- 180° DW on (010) in o-HfO₂ (Pca21), tetragonal pattern retained, half-cell shift of the polar layers, εa = 0% and εb = -1.5% normal to the polar axis: r2SCAN+rVV10 (remark: not checked against measurements) areal energy density of the domain wall 447.2 mJ/m², barrier for the whole wall to move one step, with oxygen staying in its cation tetrahedron 91.3 mJ/m², threshold electric field for barrierless motion of the entire domain wall at 0 K (O stays in its cation tetrahedron) 4.7 MV/cm, change in polarization across the wall, with oxygen staying in its cation tetrahedron 113.0 μC/cm², expansion across the domain wall 10 pm
- 180° domain wall parallel to (213̄0) in GaN (wurtzite, P6_3mc), at +2% biaxial strain transverse to the polar axis, IDB* domain wall, kink-to-kink distance 2½ cells, step carried by the kinks already present: HSE06 on r2SCAN+rVV10 geometries (remark: not checked against measurements) areal energy density of the domain wall 313.6 mJ/m², Ea for one-step motion of the whole domain wall, per unit area 180.6 mJ/m²
- 180° domain wall parallel to (112̄0) in AlN (wurtzite, P6_3mc), armchair inversion domain boundary, +4% biaxial strain perpendicular to the c axis: r2SCAN+rVV10 (remark: not checked against measurements) areal energy density of the domain wall 240 mJ/m², Ea for one-step motion of the whole domain wall, per unit area 196.5 mJ/m², lattice depinning field of the domain wall moving as a whole, 0 K 18 MV/cm, polarisation change across the domain wall 232.2 μC/cm²
- the 180° domain wall on (11-20) in wurtzite InN, the armchair inversion boundary, at +4% biaxial strain across the polar axis: LDA on r2SCAN+rVV10 geometries (remark: not checked against measurements; one structure has almost no gap) areal energy density of the domain wall 199.2 mJ/m², Ea for one-step motion of the whole domain wall, per unit area 128.7 mJ/m²
- 180° domain wall parallel to (101̄0) in AgI (wurtzite, P6_3mc), IDB* zigzag inversion domain boundary, +3% biaxial strain perpendicular to the c axis: GGA-PBEsol (remark: not checked against measurements) areal energy density of the domain wall 33.2 mJ/m², Ea for one-step motion of the whole domain wall, per unit area 49.8 mJ/m², polarisation change across the domain wall 39.2 μC/cm²
- 180° domain wall parallel to (213̄0) in Al₀.₆₆₇Y₀.₃₃₃N (wurtzite, P6_3mc), IDB* structure, kink-kink separation 2.5 cells, kink-mediated wall motion using the existing kinks, one random occupation of 216 sites: HSE06 on r2SCAN+rVV10 geometries (remark: not checked against measurements) areal energy density of the domain wall 207 mJ/m²
- 180° DW on (010) in o-ZrO₂ (Pca21), with the tetragonal pattern reversed and the polar layers shifted by half a cell, at +1% biaxial strain across the polar axis: GGA-PBEsol (remark: not checked against measurements; the cell's two walls differ) areal energy density of the domain wall 289.1 mJ/m², barrier for the whole wall to move one step, with oxygen staying in its cation tetrahedron 364.9 mJ/m²
- 180° domain wall parallel to (112̄0) in Al₀.₅₀₀Ga₀.₅₀₀N (wurtzite, P6_3mc), armchair IDB, one random alloy configuration, 240 sites: HSE06 on r2SCAN+rVV10 geometries (remark: not checked against measurements) areal energy density of the domain wall 337 mJ/m², mean Eb for domain wall motion by one step, wall kept flat 330 mJ/m²
- 180° DW on (110) in o-Zr₀.₇₅Hf₀.₂₅O₂ (Pca21), with the tetragonal pattern reversed and the polar layers in register, cations ordered with one Hf in each 12-atom cell: GGA-PBEsol (remark: not checked against measurements) areal energy density of the domain wall 150 mJ/m², DW motion barrier, whole wall one step, O crossing the cation plane 56.9 mJ/m², polarization jump across the wall, with O passing through the cation plane 133.2 μC/cm²
- 180° domain wall parallel to (112̄0) in SiC (wurtzite, P6_3mc), armchair inversion domain boundary: r²SCAN (remark: not checked against measurements) areal energy density of the domain wall 529.8 mJ/m², Ea for one-step motion of the whole domain wall, per unit area 587.3 mJ/m², polarisation change across the domain wall 381.9 μC/cm²
- 180° DW on (010) in o-Hf₀.₅Zr₀.₅O₂ (Pca21), with the tetragonal pattern reversed and the polar layers in register, which is locally Pbca, cations ordered in planes that alternate along b: GGA-PBEsol (remark: not checked against measurements; a lower form on the path isn't counted) areal energy density of the domain wall -23.8 mJ/m², barrier for the whole wall to move one step, with oxygen staying in its cation tetrahedron 578.3 mJ/m²
- 180° domain wall parallel to (101̄0) in Ga₀.₆₆₇In₀.₃₃₃N (wurtzite, P6_3mc), zigzag IDB* wall, 1 random configuration, cell size 216 sites: r2SCAN+rVV10 (remark: not checked against measurements) areal energy density of the domain wall 288 mJ/m², mean Eb for domain wall motion by one step, wall kept flat 543 mJ/m²
- 180° domain wall parallel to (213̄0) in Zn₀.₆₆₇Mg₀.₃₃₃O (wurtzite, P6_3mc), IDB* structure, kink-kink separation 2.5 cells, kink-mediated wall motion using the existing kinks, one random occupation of 216 sites: r2SCAN+rVV10 (remark: not checked against measurements) areal energy density of the domain wall 190 mJ/m²
- the 180° domain wall on (110) in tetragonal PbTiO3, with a and b clamped to SrTiO3: GGA-PBEsol (remark: not checked against measurements) areal energy density of the domain wall 147.1 mJ/m², Ea for one-step motion of the whole domain wall, per unit area 55.4 mJ/m², polarisation change across the domain wall 179.2 μC/cm²
- 180° DW on (010) in o-Hf₀.₈₂₁Y₀.₀₈₉Nb₀.₀₈₉O₂ (Pca21), tetragonal component switched, polar layers matched across the boundary, locally orthorhombic Pbca, one sample of random alloy disorder on 168 sites: PBEsol on r2SCAN+rVV10 geometries (remark: not checked against measurements) areal energy density of the domain wall -31 mJ/m², mean barrier for the wall to move one step, held flat (with oxygen crossing the cation plane) 262 mJ/m²
- 180° domain wall parallel to (101̄0) in Al₀.₈₇₀Sc₀.₁₃₀N (wurtzite, P6_3mc), zigzag IDB* wall, 1 random configuration, cell size 216 sites: HSE06 on r2SCAN+rVV10 geometries (remark: not checked against measurements) areal energy density of the domain wall 199 mJ/m², mean Eb for domain wall motion by one step, wall kept flat 498 mJ/m²
- 180° domain wall parallel to (314̄0) in CuI (wurtzite, P6_3mc), IDB*, kink density 1 per 3.5 cells, wall displacement via kink migration: LDA on r2SCAN+rVV10 geometries (remark: not checked against measurements; a lower form on the path isn't counted) areal energy density of the domain wall 21.4 mJ/m², Ea for one-step motion of the whole domain wall, per unit area 48.7 mJ/m²
- the 180° domain wall on (010) in polar orthorhombic (Pca21) Zr0.750Ce0.250O2, with the tetragonal pattern reversed and the polar layers in register, which is locally Pbca, one random arrangement of 168 sites: r2SCAN+rVV10 (remark: not checked against measurements) areal energy density of the domain wall 3 mJ/m², mean barrier for the wall to move one step, held flat (with oxygen crossing the cation plane) 312 mJ/m²
- 180° domain wall parallel to (314̄0) in ZnO (wurtzite, P6_3mc), at +5% biaxial strain transverse to the polar axis, IDB* domain wall, kink-to-kink distance 3½ cells, step carried by the kinks already present: r2SCAN+rVV10 (remark: not checked against measurements) areal energy density of the domain wall 125.2 mJ/m², Ea for one-step motion of the whole domain wall, per unit area 22.4 mJ/m², lattice depinning field of the domain wall moving as a whole, 0 K 6.5 MV/cm, polarisation change across the domain wall 122.4 μC/cm²
- the 180° domain wall on (11-20) in wurtzite Al0.250In0.750N, the armchair inversion boundary, one random arrangement of 240 sites: r2SCAN on r2SCAN+rVV10 geometries (remark: not checked against measurements) areal energy density of the domain wall 269 mJ/m², mean Eb for domain wall motion by one step, wall kept flat 270 mJ/m²
- 180° domain wall parallel to (101̄0) in Ga₀.₉₃₅Sc₀.₀₆₅N (wurtzite, P6_3mc), zigzag IDB* wall, 1 random configuration, cell size 216 sites: r2SCAN on r2SCAN+rVV10 geometries (remark: not checked against measurements) areal energy density of the domain wall 291 mJ/m², mean Eb for domain wall motion by one step, wall kept flat 524 mJ/m²
- 180° domain wall parallel to (101̄0) in Ga₀.₅₆₅Sc₀.₄₃₅N (wurtzite, P6_3mc), zigzag IDB* wall, 1 random configuration, cell size 216 sites: r2SCAN+rVV10 (remark: not checked against measurements) areal energy density of the domain wall 212 mJ/m², mean Eb for domain wall motion by one step, wall kept flat 241 mJ/m²
- 180° domain wall parallel to (101̄0) in BN (wurtzite, P6_3mc), IDB* polarity boundary, zigzag orientation: RPA@r2SCAN on r2SCAN+rVV10 geometries (remark: not checked against measurements; in a short cell, with convergence untested) areal energy density of the domain wall 844 mJ/m²
- the 180° domain wall on (100) in tetragonal Pb0.500Sr0.500TiO3, one random arrangement of 180 sites: r2SCAN+rVV10 (remark: not checked against measurements) areal energy density of the domain wall 43 mJ/m²